Simulation summary

Formula	Symmetry	System	Functional	Remark	Result	measured
K2ScH5	P4/mmm	-	vdW-DF3-opt1	-	ΔE_f -0.31 eV atom⁻¹	-
Zn₂SeTe	Pmn2₁, no. 31	-	r2SCAN	-	electron effective mass 0.12 m0	-
Sn₂GeSiO₈	C2/m, no. 12	-	SevenNet-0+D3(BJ) (machine-learned potential)	-	volume per atom 10.5 Å3/atom	-
LaCr₂Si₂C	P4/mmm, no. 123	ε_[001] = +1%, uniaxial	LDA	-	DOS within ~0.2 eV of E_F 0.730 states/eV per atom; strain energy 1.086 meV/atom; σ (uniaxial, tension positive) 2.546 GPa	-
ScAgGa	P-6m2	-	r2SCAN	-	DOS within ~0.2 eV of E_F 0.682 states/eV per atom; mean Fermi speed 4.410 10⁵ m/s; unscreened plasma energy averaged over polarisation directions 5.066 eV; ab-plane unscreened plasma frequency 4.016 eV; ω_p ∥ c 6.690 eV; ⟨ρλ⟩ (orientational average) 10.75 10⁻¹⁶ Ω m²	-
CuAl3As2Se2	P-4m2	-	LC-ωPBE	-	calculated electronic band gap 6.71 eV	-
Cu₂Ag₃	Immm, no. 71	-	PBEsol	-	bulk modulus K 133 GPa	-
SrCd₃In₆O₁₂Te	R3m, no. 160	-	DSH	-	calculated electronic band gap 2.79 eV	-
Ti₆As	P3̄1m, no. 162	-	r2SCAN	-	ΔE_f -0.13 eV atom⁻¹	-
K2Se	Fdd2	-	HSE06	-	calculated electronic band gap 2.79 eV	-
Be3CdSeTe3	R3m	-	GFN1-xTB (tight binding)	-	elastic stiffness c44 27.47 GPa; ν_H 0.278; v_L (polycrystal) 4.696 km/s; aggregate shear-wave velocity V_S 2.605 km/s; elastic Debye temperature θ_D 302.6 K	-
NbIr	P4/mmm, no. 123	(110) in-plane biaxial strain of -0.8%	r2SCAN	-	calculated electronic band gap 0.00 eV	unstrained NbIr (phase not stated): band gap 0 eV (a metal, no gap)
Sc₂TiZn	P4/mmm, no. 123	-	PET-MAD-S 1.6 (machine-learned potential)	-	bulk modulus K 72 GPa	-
Rb₂LiIrI₆	P3̄m1, no. 164	-	PBEsol	-	electron effective mass 0.72 m0	-
In₂Al₄AsSb₅	P3m1, no. 156	-	mBEEF	doubtful: the gap is so narrow that the bands may be inverted	harmonic average of the effective mass of holes over crystal directions 0.138 m0	-
TaGeAs	P3212	-	PBEsol	-	ΔE_f -0.24 eV atom⁻¹	-
Sn3SiGe4	Amm2	+1% biaxial strain in the (100) plane, other dimensions held	HSE06	-	strain energy 2.445 meV/atom; direction-averaged in-plane stress σ_ip (positive for tension) 1.396 GPa	-
Sc₃Rh₂Pt	P4/mmm, no. 123	-	SCAN	doubtful: it includes the strain energy of another functional's geometry	ΔE_f -1.29 eV atom⁻¹	-
Ga2Al3P3As2	Imm2	-	r2SCAN	-	lowest optical phonon frequency at Γ (imaginary shown as negative) 84.51 1/cm; average lattice thermal conductivity at 300 K 34.46 W/m·K; directionally averaged lattice thermal conductivity at 300 K without isotope scattering 34.97 W/m·K	-
HgZn₇S₆Te₂	P3m1, no. 156	(0001) in-plane biaxial strain of +3%	LDA	doubtful: the gap is so narrow that the bands may be crossed or inverted	calculated electronic band gap 0.05 eV	-
CaMgRh2N2	Fmmm	-	r2SCAN	-	volume per atom 14.4 Å3/atom	-
CsRbNiO2	Cmcm	-	PBEsol+SOC	-	total magnetic moment per atom 0.40 μB per atom	-
LaPdGeC	P4/nmm, no. 129	-	rev-vdW-DF2	-	ΔE_f -0.42 eV atom⁻¹	-
Mo3S3Se2Te	Cm	+0.75% biaxial strain in the (001) plane	SCAN0	-	calculated electronic band gap 2.00 eV	-